Computed values

ZnPSeS2, neutral Se-on-S antisite defect (Se_S) in a sheet, relative to the pure elements, supercell of 30 atoms / PET-OMat-S+D3(BJ) (machine-learned potential) / formation enthalpy: 0.4 eV
ordered Cd0.4Zn0.6Te in #8, Al on the Cd site (Al_Cd) (site 2 of 2), 1 in every 6 substituted / PET-OMat-S (machine-learned potential) / substitution energy E_sub: 0.5 eV
barium strontium titanium oxide BaSr2Ti3O9 in #164, Zr on the Ti site (Zr_Ti) (site 1 of 2), 1 in every 6 substituted / DFT (r2SCAN) / substitution energy E_sub: -0.6 eV
titanium zinc carbide Ti3ZnC2 in #194 / HISS / electronic DOS in a window of about ±0.4 eV centered on the Fermi energy: 0.265 states/eV per atom
monostrontium ruthenate in #140, Zr on the Sr site (Zr_Sr), 1 in every 8 substituted / hybrid DFT (HSE06) / electronic DOS in a window of about ±0.4 eV centered on the Fermi energy: 0.087 states/eV per atom / spin polarization near the Fermi level: -99.95 % / cell spin magnetic moment: 14 μ_B / largest single-site spin moment (m_max): 1.145 μ_B
Cu2ZnGeTe4 in I-42m, Nb substituting for Ge, 1 in 5 / hybrid DFT (HSE06) / substitution energy E_sub: 0.3 eV
Ga2In4SbP5 in #5 / DFT (PBEsol) / CBM effective mass: 0.04 m_0
nickel disulphide, Ir on the Ni site (Ir_Ni) in a sheet, 1 in every 8 substituted / DFT (r2SCAN) / work function φ: 5.4 eV
strontium tin antimonide Sr2SnSb2 in #127, (100) surface, 8.2 Å thin film / DFT (LDA) (remark: doubtful: it includes the strain energy of another functional's geometry) / specific surface energy: 0.6 J m-2
Cr3Hf3AsP2 in #189 / hybrid DFT (HSE06) / theoretical band gap: 0.0 eV
ordered MoS0.5SeTe0.5 in #156 / B3LYP / theoretical widest gap in the density of states around EF: 1.355 eV / theoretical energy separation between the highest filled and lowest empty states: 1.355 eV
CdPbBr2I2 in #12 / N12 (remark: doubtful: it includes the strain energy of another functional's geometry) / formation energy per atom: -0.7 eV atom⁻¹